First-principles data

Y$_2$CuAuAl$_6$ (P4mm) was studied in r²SCAN, where its Y 4d electron count per atom (filled states) equals 2.2, its occupied Y 4d band center relative to the Fermi level equals -2.22 eV, its Cu 3d electron count per atom (filled states) equals 9.7, its occupied Cu 3d band center relative to the Fermi level equals -3.90 eV, its Au 5d electron count per atom (filled states) equals 9.5 and its occupied Au 5d band center relative to the Fermi level equals -5.98 eV.

C8H20AlNO (P-1) was studied in r2SCAN+rVV10, where its C 2p electron count per atom (filled states) equals 3.2, its centroid of the occupied C 2p PDOS (E$_{VBM}$ = 0) equals -4.14 eV, its O 2p electron count per atom (filled states) equals 4.7 and its centroid of the occupied O 2p PDOS (E$_{VBM}$ = 0) equals -4.41 eV.

Mg$_{14}$AlSi (Amm2) was studied in r²SCAN, where its Al 3p electron count per atom (filled states) equals 3.2, its occupied Al 3p band center relative to the Fermi level equals -2.88 eV, its Si 3p electron count per atom (filled states) equals 3.8 and its occupied Si 3p band center relative to the Fermi level equals -2.88 eV.

Y$_2$RhSi$_2$ (C2/m) was studied in r²SCAN, where its Y 4d electron count per atom (filled states) equals 2.1, its occupied Y 4d band center relative to the Fermi level equals -2.30 eV, its Rh 4d electron count per atom (filled states) equals 8.4, its occupied Rh 4d band center relative to the Fermi level equals -3.05 eV, its Si 3p electron count per atom (filled states) equals 2.9 and its occupied Si 3p band center relative to the Fermi level equals -3.00 eV.

Within r²SCAN, DyBe$_{13}$ (Fm$\bar{3}$c) is found to have a Dy 5d electron count per atom (filled states) of 2.0 and an occupied Dy 5d band center relative to the Fermi level of -2.54 eV.

Within r2SCAN+rVV10, C17H14N2O4 (P-1) is found to have a C 2p electron count per atom (filled states) of 2.7, a centroid of the occupied C 2p PDOS (E$_{VBM}$ = 0) of -5.07 eV, a H 1s electron count per atom (filled states) of 0.6, a centroid of the occupied H 1s PDOS (E$_{VBM}$ = 0) of -6.30 eV, an O 2p electron count per atom (filled states) of 4.7 and a centroid of the occupied O 2p PDOS (E$_{VBM}$ = 0) of -3.73 eV.

Rb6H2ICl3 (C2/m) was studied in r2SCAN+rVV10, where its Rb 4p electron count per atom (filled states) equals 6.0, its centroid of the occupied Rb 4p PDOS (E$_{VBM}$ = 0) equals -10.38 eV, its H 1s electron count per atom (filled states) equals 1.6, its centroid of the occupied H 1s PDOS (E$_{VBM}$ = 0) equals -0.12 eV, its I 5p electron count per atom (filled states) equals 5.7 and its centroid of the occupied I 5p PDOS (E$_{VBM}$ = 0) equals -1.62 eV.

Li$_4$BiCoO$_6$ (C2) was studied in r2SCAN+U, where its O 2p electron count per atom (filled states) equals 5.1 and its centroid of the occupied O 2p PDOS (E$_{VBM}$ = 0) equals -2.31 eV.

Within r²SCAN, Sc$_3$Zr$_3$TiN$_8$ (R$\bar{3}$m) is found to have a Sc 3d electron count per atom (filled states) of 1.4, an occupied Sc 3d band center relative to the Fermi level of -3.56 eV, a Zr 4d electron count per atom (filled states) of 2.1, an occupied Zr 4d band center relative to the Fermi level of -4.10 eV, a Ti 3d electron count per atom (filled states) of 2.2 and an occupied Ti 3d band center relative to the Fermi level of -3.79 eV.

La$_7$Rh$_2$Ge$_2$ (Imm2) was studied in r²SCAN, where its La 5d electron count per atom (filled states) equals 2.1, its occupied La 5d band center relative to the Fermi level equals -1.79 eV, its La 4f electron count per atom (filled states) equals 0.2, its occupied La 4f band center relative to the Fermi level equals -1.59 eV, its Rh 4d electron count per atom (filled states) equals 8.3 and its occupied Rh 4d band center relative to the Fermi level equals -2.69 eV.

BaCeCl4 (C2/c) was studied in r2SCAN+U, where its Ba 5p electron count per atom (filled states) equals 5.7, its centroid of the occupied Ba 5p PDOS (E$_{VBM}$ = 0) equals -15.43 eV, its Ce 5d electron count per atom (filled states) equals 1.5, its centroid of the occupied Ce 5d PDOS (E$_{VBM}$ = 0) equals -4.19 eV, its Ce 4f electron count per atom (filled states) equals 1.3 and its centroid of the occupied Ce 4f PDOS (E$_{VBM}$ = 0) equals -0.99 eV.

RbCaGaTe$_3$ (Cmcm) was studied in r2SCAN+rVV10, where its Rb 4p electron count per atom (filled states) equals 6.0, its centroid of the occupied Rb 4p PDOS (E$_{VBM}$ = 0) equals -11.20 eV, its Ga 4s electron count per atom (filled states) equals 1.2, its centroid of the occupied Ga 4s PDOS (E$_{VBM}$ = 0) equals -6.81 eV, its Ga 4p electron count per atom (filled states) equals 2.0 and its Te 5s electron count per atom (filled states) equals 1.8.

LuPtGa (Pnma) was studied in r²SCAN, where its Lu 5d electron count per atom (filled states) equals 2.1, its occupied Lu 5d band center relative to the Fermi level equals -3.14 eV, its Lu 4f electron count per atom (filled states) equals 14, its occupied Lu 4f band center relative to the Fermi level equals -5.04 eV, its Pt 5d electron count per atom (filled states) equals 8.9 and its occupied Pt 5d band center relative to the Fermi level equals -3.82 eV.

BaPdAl$_3$ (Cmcm) was studied in r²SCAN, where its Ba 5p electron count per atom (filled states) equals 5.9, its occupied Ba 5p band center relative to the Fermi level equals -13.03 eV, its Pd 4d electron count per atom (filled states) equals 9.4, its occupied Pd 4d band center relative to the Fermi level equals -3.23 eV, its Al 3p electron count per atom (filled states) equals 2.3 and its occupied Al 3p band center relative to the Fermi level equals -2.48 eV.

Within r2SCAN+rVV10, C20H14N2 (P21) is found to have a C 2p electron count per atom (filled states) of 2.8, a centroid of the occupied C 2p PDOS (E$_{VBM}$ = 0) of -4.91 eV, a H 1s electron count per atom (filled states) of 0.7, a centroid of the occupied H 1s PDOS (E$_{VBM}$ = 0) of -5.96 eV, a N 2p electron count per atom (filled states) of 3.6 and a centroid of the occupied N 2p PDOS (E$_{VBM}$ = 0) of -3.47 eV.

CdBi$_2$ (I4$_1$22) was studied in r2SCAN+rVV10, where its Cd 4d electron count per atom (filled states) equals 10, its occupied Cd 4d band center relative to the Fermi level equals -8.73 eV, its Bi 6s electron count per atom (filled states) equals 1.9, its occupied Bi 6s band center relative to the Fermi level equals -10.47 eV, its Bi 6p electron count per atom (filled states) equals 3.6 and its occupied Bi 6p band center relative to the Fermi level equals -2.05 eV.

Within r2SCAN+U, alluaudite-like NaCo3(HPO4)2(PO4) is found to have a Co 3d electron count per atom (filled states) of 7.2, a centroid of the occupied Co 3d PDOS (E$_{VBM}$ = 0) of -2.42 eV, a H 1s electron count per atom (filled states) of 0.4, a centroid of the occupied H 1s PDOS (E$_{VBM}$ = 0) of -8.56 eV, a P 3p electron count per atom (filled states) of 1.1 and a centroid of the occupied P 3p PDOS (E$_{VBM}$ = 0) of -5.98 eV.

Within r2SCAN+rVV10, SrSnGe$_2$S$_6$ (C2/c) is found to have a Sn 5s electron count per atom (filled states) of 1.9, a centroid of the occupied Sn 5s PDOS (E$_{VBM}$ = 0) of -5.01 eV, a Sn 5p electron count per atom (filled states) of 1.5, a Ge 4s electron count per atom (filled states) of 1.2, a centroid of the occupied Ge 4s PDOS (E$_{VBM}$ = 0) of -10.30 eV and a Ge 4p electron count per atom (filled states) of 2.1.

Within r²SCAN, Ir2Zn (P-3m1) is found to have an Ir 5d electron count per atom (filled states) of 8.0, an occupied Ir 5d band center relative to the Fermi level of -3.53 eV, a Zn 3d electron count per atom (filled states) of 10 and an occupied Zn 3d band center relative to the Fermi level of -7.46 eV.

Ca$_2$AsI (R$\bar{3}$m) was studied in r2SCAN+rVV10, where its As 4s electron count per atom (filled states) equals 1.8, its centroid of the occupied As 4s PDOS (E$_{VBM}$ = 0) equals -9.00 eV, its As 4p electron count per atom (filled states) equals 5.0, its centroid of the occupied As 4p PDOS (E$_{VBM}$ = 0) equals -0.82 eV, its I 5p electron count per atom (filled states) equals 5.7 and its centroid of the occupied I 5p PDOS (E$_{VBM}$ = 0) equals -3.75 eV.

MnFeGa (Pnma) was studied in r²SCAN, where its Mn 3d electron count per atom (filled states) equals 5.6, its occupied Mn 3d band center relative to the Fermi level equals -2.80 eV, its Fe 3d electron count per atom (filled states) equals 6.9, its occupied Fe 3d band center relative to the Fermi level equals -2.14 eV, its Ga 4s electron count per atom (filled states) equals 1.3 and its occupied Ga 4s band center relative to the Fermi level equals -7.23 eV.

C$_{12}$H$_{15}$NO$_4$S (P$\bar{1}$) was studied in r2SCAN+rVV10, where its N 2p electron count per atom (filled states) equals 3.9, its centroid of the occupied N 2p PDOS (E$_{VBM}$ = 0) equals -5.32 eV, its S 3p electron count per atom (filled states) equals 1.5 and its centroid of the occupied S 3p PDOS (E$_{VBM}$ = 0) equals -7.33 eV.

SrGeSe$_3$ (P2$_1$/c) was studied in r2SCAN+rVV10, where its Ge 4s electron count per atom (filled states) equals 1.3, its centroid of the occupied Ge 4s PDOS (E$_{VBM}$ = 0) equals -9.45 eV, its Ge 4p electron count per atom (filled states) equals 2.2, its Se 4p electron count per atom (filled states) equals 4.7 and its centroid of the occupied Se 4p PDOS (E$_{VBM}$ = 0) equals -2.24 eV.

La$_6$N$_2$Se$_3$S (C2/m) was studied in r²SCAN, where its Se 4p electron count per atom (filled states) equals 4.5, its occupied Se 4p band center relative to the Fermi level equals -3.90 eV, its S 3p electron count per atom (filled states) equals 4.4 and its occupied S 3p band center relative to the Fermi level equals -4.67 eV.

Within r²SCAN, SrMn2C2 (I4/mmm) is found to have a Mn 3d electron count per atom (filled states) of 5.7, an occupied Mn 3d band center relative to the Fermi level of -3.06 eV, a C 2p electron count per atom (filled states) of 3.6 and an occupied C 2p band center relative to the Fermi level of -4.13 eV.

SrMo6S8 (R-3) was studied in r²SCAN, where its Mo 4d electron count per atom (filled states) equals 5.1, its occupied Mo 4d band center relative to the Fermi level equals -2.66 eV, its S 3p electron count per atom (filled states) equals 4.6 and its occupied S 3p band center relative to the Fermi level equals -3.74 eV.

Within r²SCAN, Mg$_{12}$RhCu$_6$ (Im$\bar{3}$) is found to have a Rh 4d electron count per atom (filled states) of 9.0, an occupied Rh 4d band center relative to the Fermi level of -2.16 eV, a Cu 3d electron count per atom (filled states) of 9.9 and an occupied Cu 3d band center relative to the Fermi level of -3.25 eV.

ZrMn$_5$Al$_7$ (Cm) was studied in r²SCAN, where its Zr 4d electron count per atom (filled states) equals 3.2, its occupied Zr 4d band center relative to the Fermi level equals -2.08 eV, its Mn 3d electron count per atom (filled states) equals 5.8, its occupied Mn 3d band center relative to the Fermi level equals -2.41 eV, its Al 3p electron count per atom (filled states) equals 2.3 and its occupied Al 3p band center relative to the Fermi level equals -3.60 eV.

Ba$_6$Bi$_2$AsN (P2$_1$/c) was studied in r2SCAN+rVV10, where its As 4s electron count per atom (filled states) equals 1.8, its centroid of the occupied As 4s PDOS (E$_{VBM}$ = 0) equals -8.72 eV, its As 4p electron count per atom (filled states) equals 4.9, its centroid of the occupied As 4p PDOS (E$_{VBM}$ = 0) equals -0.84 eV, its N 2p electron count per atom (filled states) equals 4.8 and its centroid of the occupied N 2p PDOS (E$_{VBM}$ = 0) equals -0.95 eV.

Within r2SCAN+rVV10, AgHgI (Pm) is found to have an Ag 4d electron count per atom (filled states) of 9.9, a centroid of the occupied Ag 4d PDOS (E$_{VBM}$ = 0) of -3.68 eV, a Hg 5d electron count per atom (filled states) of 10, a centroid of the occupied Hg 5d PDOS (E$_{VBM}$ = 0) of -6.09 eV, an I 5p electron count per atom (filled states) of 5.5 and a centroid of the occupied I 5p PDOS (E$_{VBM}$ = 0) of -2.66 eV.

Hf$_2$Ni$_2$InSb (I$\bar{4}$2d) was studied in r²SCAN, where its Hf 5d electron count per atom (filled states) equals 3.1, its centroid of the occupied Hf 5d PDOS (E$_{VBM}$ = 0) equals -2.19 eV, its Ni 3d electron count per atom (filled states) equals 8.8, its centroid of the occupied Ni 3d PDOS (E$_{VBM}$ = 0) equals -2.17 eV, its In 5s electron count per atom (filled states) equals 1.2 and its centroid of the occupied In 5s PDOS (E$_{VBM}$ = 0) equals -6.03 eV.

Within r²SCAN, Li$_4$BeF$_6$ (Cc) is found to have a F 2p electron count per atom (filled states) of 5.8 and a centroid of the occupied F 2p PDOS (E$_{VBM}$ = 0) of -1.10 eV.